{"compound": "MgMnAu4", "space_group": "P4/mmm", "method": "r2SCAN + SOC", "orbital contribution to the Mn magnetic moment with spins oriented along the c axis [μB]": 0.011, "manganese orbital moment m_orb for S ∥ a [μB]": -0.010}
{"compound": "amorphous Sb23As9Se68", "method": "r2SCAN+D3", "remark": "a learned potential made the glass; the network and its density may be an artifact of the potential", "computed band gap excluding tail states [eV]": 1.491}
{"compound": "γ-indium sesquiselenide", "method": "r2SCAN+rVV10 and r2SCAN", "polaronic hole mass [m_e]": 2.1}
{"compound": "AuAgBaF6", "space_group": "C2", "method": "r²SCAN", "gold electric field gradient (Vzz) [×10²¹ V/m²]": -14.1, "asymmetry parameter η of the Au EFG tensor": 0.31, "magnitude of CQ(Au) [MHz]": 186, "frequency of the uppermost Au NQR line [MHz]": 94.4}
{"compound": "PtIrB", "space_group": "Fdd2", "method": "r²SCAN", "iridium electric field gradient (Vzz) [×10²¹ V/m²]": -11.9, "asymmetry parameter η of the Ir EFG tensor": 0.81, "magnitude of CQ(Ir) [MHz]": 234, "frequency of the uppermost Ir NQR line [MHz]": 129, "platinum electric field gradient (Vzz) [×10²¹ V/m²]": 4.36, "asymmetry parameter η of the Pt EFG tensor": 0.81}
{"compound": "V2Se3", "space_group": "C2/c", "method": "r2SCAN + SOC", "m_orb(V) for M ∥ [0.55 0 1] [μB]": -0.022}
{"compound": "RbLiHgBr4", "space_group": "P21/m", "method": "r2SCAN+rVV10", "asymmetry parameter η of the Li EFG tensor": 0.06}
{"compound": "Pd2RhNi", "space_group": "Cm", "method": "r2SCAN + SOC", "magnetocrystalline anisotropy energy per unit volume [MJ/m³]": 0.67, "MCA energy [meV per magnetic atom]": 0.11, "μ₀H_K [T]": 3.0, "magnetic hardness parameter": 1.65, "upper limit of the energy product [kJ/m³]": 61}